r2SCAN gives RhCo$_{2}$ in P$\bar{3}$m1 (remark: doubtful: it includes the strain energy of another functional's geometry) a ΔH$_{f}$ of 0.06 eV atom⁻¹.
MACE-MPA-0+D3(BJ) (machine-learned potential) gives a neutral S vacancy in ZrSSe in Imma (24-atom supercell, elemental reference states) a defect formation enthalpy ΔH$_{f}$ of 2.68 eV.
MACE-MPA-0 (machine-learned potential) gives Mg$_{8}$S$_{3}$O$_{5}$ in C2 an average volume per atom of 16.2 Å^3/atom.
r2SCAN predicts that a Cl atom occupying an O lattice site (site 2 of 2) in NaCaBO$_{3}$ in C2/c (Cl doping level: 5.56%) has a lattice constant a of 5.341 Å, a b-axis lattice constant of 9.456 Å, a cell length c of 6.486 Å, a mean dopant–nearest-neighbour distance of 1.983 Å and a relative change in mean atomic volume of 11.92 %.
r2SCAN predicts that the (100) surface of CsCNS in Pnma (11.9 Å film) has an electron affinity χ of 0.91 eV.
r2SCAN gives Ti$_{3}$VO$_{8}$ in C2/m a maximum atom-resolved spin moment of 0.932 μB.
r2SCAN gives N substituting for O (site 10 of 10) in Ta3VO10 in Pm (10% N) a cell spin magnetic moment of 1 μB and a maximum atom-resolved spin moment of 0.700 μB.
PBE+D3(BJ) gives an isolated sheet of W$_{2}$S$_{3}$Te in Pmc2$_{1}$ (1 ML) (remark: doubtful) an electron band mass of 0.50 m0.